DFT results

Sc<sub>2</sub>C (P-3m1, #164), Ag<sub>Sc</sub>, with 25% silver by GGA-PBEsol => density of states within about 0.4 eV of the Fermi energy 0.759 states/eV per atom
La<sub>2</sub>Pt<sub>4</sub>InSi<sub>3</sub> (P-4m2, #115), neutral In<sub>Pt</sub> (site 2 of 3), supercell of 30 atoms by BEEF-vdW => density of states within about 0.4 eV of the Fermi energy 0.498 states/eV per atom
CrNi<sub>3</sub> (P6<sub>3</sub>/mmc, #194), neutral Ni<sub>Cr</sub>, supercell of 24 atoms by r²SCAN => density of states within about 0.4 eV of the Fermi energy 1.366 states/eV per atom, spin polarisation near the Fermi level -37.90 %, M<sub>tot</sub> per cell 2.668 μ_B, highest spin moment of any atom 2.686 μ_B
covellite CuS (P6<sub>3</sub>/mmc, #194) by TM => density of states within about 0.4 eV of the Fermi energy 0.339 states/eV per atom
Mn<sub>2</sub>Pd<sub>3</sub>Au<sub>6</sub> (C2/m, #12) by GGA-PBEsol => density of states within about 0.4 eV of the Fermi energy 0.392 states/eV per atom, spin polarisation near the Fermi level -24.08 %, highest spin moment of any atom 4.007 μ_B
Ba2SnBiO6 (Fm-3m), Pb substituting for Bi, 1 in 4 by AM05 => density of states within about 0.4 eV of the Fermi energy 0.089 states/eV per atom
Ca<sub>6</sub>VO<sub>8</sub> (I4/mmm, #139), neutral Va<sub>O</sub> (5-fold site), supercell of 30 atoms by GGA-PBEsol (remark: doubtful: the average over energy may be far from the value at the Fermi level itself, and can even change the other way) => density of states within about 0.4 eV of the Fermi energy 0.257 states/eV per atom
K<sub>3</sub>N (P6<sub>3</sub>/mcm, #193), P<sub>N</sub>, with 25% phosphorus by MS-PBEl => density of states within about 0.4 eV of the Fermi energy 0.759 states/eV per atom
NaBa<sub>3</sub>Ru<sub>2</sub>O<sub>9</sub> (P-3m1, #164), Sr<sub>Ba</sub> (site 1 of 2), 1/6 substitution by GGA-PBEsol => density of states within about 0.4 eV of the Fermi energy 0.605 states/eV per atom
Ta<sub>2</sub>W<sub>3</sub>Mo<sub>2</sub> (C2/m, #12) by LDA => density of states within about 0.4 eV of the Fermi energy 0.550 states/eV per atom
VPt<sub>2</sub>Ni (F222, #22) by r²SCAN => density of states within about 0.4 eV of the Fermi energy 0.946 states/eV per atom
Hf<sub>2</sub>ZrSe<sub>4</sub> (P1, #1) by r²SCAN => density of states within about 0.4 eV of the Fermi energy 0.442 states/eV per atom, ΔE<sub>mix</sub> vs. C2/m Zr<sub>3</sub>Se<sub>4</sub> and C2/m Hf<sub>3</sub>Se<sub>4</sub> -6.768 meV per atom
Ba<sub>2</sub>ZrCrO<sub>6</sub> (Fm-3m, #225), Nb<sub>Cr</sub>, 1/4 substitution by GGA-PBEsol => density of states within about 0.4 eV of the Fermi energy 0.246 states/eV per atom, spin polarisation near the Fermi level 99.99 %, M<sub>tot</sub> per cell 7 μ_B, highest spin moment of any atom 1.943 μ_B
Pt2CuZn (P4/mmm) by HSE => density of states within about 0.4 eV of the Fermi energy 0.292 states/eV per atom
Sr3CaAl8 (P3m1), La substituting for Sr (next to 12 Al and 4 Sr), 1 in 9 by r2SCAN+rVV10 => density of states within about 0.4 eV of the Fermi energy 0.457 states/eV per atom
MoVS2Se2 (Pm), neutral S-on-Mo antisite (next to 4 S and 2 Se), 24-atom cell by r2SCAN+D3(BJ) => density of states within about 0.4 eV of the Fermi energy 0.275 states/eV per atom, spin polarisation near the Fermi level -25.34 %, M<sub>tot</sub> per cell 3.918 μ_B, highest spin moment of any atom 1.001 μ_B